When the TiNiSn(110) [F-43m]/BaMg2Sb2(0001) [P-3m1] heterojunction is calculated with r2SCAN+rVV10 with HSE06 band edges, the band offset VBM(film) − VBM(substrate) is 0.36 eV and the band offset CBM(film) − CBM(substrate) is -0.21 eV.
When Hf5Si3 in contact with InP(100) is calculated with r2SCAN with HSE06 band edges (remark: this method failed its lab check), the Schottky barrier to the conduction band is 0.29 eV and the Schottky barrier to the valence band is 1.05 eV.
We ran r2SCAN meta-GGA on CuTe in contact with β-Ga2O3(100) and found that its interface energy is 1.33 J/m².
When P63mc CdS(11-20) on Pnnm OsSb2(010) is calculated with r2SCAN+rVV10, the work per unit area to separate the interface into two free surfaces is 0.71 J/m², the shortest distance across the interface is 2.45 Å and the interface dipole barrier is 0.00 eV.
We ran r2SCAN+rVV10 on Rh(001) on TiO2(110) (brookite structure) and found that its interface distance d_int is 1.70 Å.
When NiAl(110) on Mo5Si3(101) (W5Si3 structure) is calculated with r2SCAN+rVV10, the reversible work per unit area to separate the interface into two free surfaces is 3.44 J/m², the work of adhesion Wad (at most 2γ_metal) is 3.44 J/m², the contact angle (CA) is 44 deg and the interface distance d_int is 1.80 Å.
When HfB2(0001) [P6/mmm] on top of SrP(10-10) [P-62m] is calculated with r2SCAN+rVV10 with HSE06 band edges (remark: this method failed a lab check: a barrier's change between two metals on one substrate), the Schottky barrier to the conduction band is 0.21 eV and the Schottky barrier to the valence band is 0.93 eV.
When lanthanum sitting on germanium or silicon sites where the SiO2 layer meets the underlying Si0.5Ge0.5(001) (1.62×10¹⁴ cm⁻²) is calculated with HSE06 hybrid DFT (remark: includes band bending; a lone dopant may differ; an idealized interface; this method failed its lab check), the upward shift of the SiO2 band edges relative to those of Si0.5Ge0.5 caused by the dopant is -0.77 eV.
We ran r2SCAN+rVV10 on NdZn(110) [Pm-3m]/Cu2O(110) [Pn-3m] (remark: this method failed a lab check: work of separation) and found that its work per unit area to separate the interface into two free surfaces is 3.86 J/m².
We ran r2SCAN+rVV10 with HSE06 band edges on ScAl3(111) [Pm-3m] on top of Li2O(111) [Fm-3m] (remark: this method failed a lab check: a barrier's change between two metals on one substrate) and found that its Schottky barrier to the conduction band is 2.82 eV and its Schottky barrier to the valence band is 3.84 eV.
We ran r2SCAN+rVV10 on the single-layer ZrS3/Ru(0001) interface (remark: the sheet didn't stay whole) and found that its ideal work of separation (unrelaxed) is 2.798 J/m², its vertical distance between the monolayer and the surface is 1.999 Å, its WF of the contact is 5.136 eV and its VL shift on addition of the two-dimensional layer is -0.186 eV.
We ran r2SCAN meta-GGA on the HfO2/largely disordered Mg3Ta interface, interfacial oxygen 2 nm⁻² (remark: a learned potential made the glass; this method failed its lab check) and found that its effective work function of the metal on the dielectric is 3.429 eV.
We ran r2SCAN+rVV10 with HSE06 band edges on the ScAlN2(100) [Pmc21] [wurtzite (11-20)]/ScAl3N4(010) [Cm] [wurtzite (11-20)] heterojunction and found that its band offset VBM(film) − VBM(substrate) is 0.24 eV and its band offset CBM(film) − CBM(substrate) is -0.59 eV.
When the AlF3(01−12) (rhombohedral trifluoride type)/Al3Sc(111) interface is calculated with r2SCAN+rVV10 with HSE06 band edges, the Schottky barrier to the conduction band is 2.33 eV.
We ran r2SCAN+rVV10 on CuCrO2(1-102) [R-3m]/GeTe(100) [Fm-3m] and found that its work per unit area to separate the interface into two free surfaces is 0.70 J/m², its shortest distance across the interface is 2.92 Å and its interface dipole barrier is 0.40 eV.
When the ZnSnAs2(110) [I-42d]/InGaAs2(112) [P-4m2] [zincblende (110)] heterojunction, coincidence cell 2 is calculated with r2SCAN+rVV10 (remark: not checked against measurements), the band offset VBM(film) − VBM(substrate) is 0.03 eV and the band offset CBM(film) − CBM(substrate) is 0.07 eV.